Simulation summary

formula & case & theory & remark & lg of the substrate-to-substrate uptake rate ratio, Cu(111) divided by HfO$_2$, T = 150 °C & lg of the substrate-to-substrate uptake rate ratio, Cu(111) divided by HfO$_2$, T = 250 °C & lg of the substrate-to-substrate uptake rate ratio, Cu(111) divided by HfO$_2$, T = 350 °C \\
\hline
Cu(111) (clean) vs. a-HfO$_2$ (6.7 OH nm⁻²) & initial uptake of (cyclopentadienyl)tris(dimethylamido)hafnium after the inhibitor 1,3-dimethylimidazol-2-ylidene (100 Pa; a layer with a one-molecule gap in each cell wherever it stays), precursor at 10 Pa & transition-state theory on r2SCAN+rVV10 (no better than guessing on published processes) & this method missed its lab check on sticking probabilities; first steps on ideal surfaces, not a film's selectivity; one patch of a glass that a learned potential made; this approach missed its lab check on selectivity; uptake on Cu(111) is rough & -13.7 & -12.3 & -11.3 \\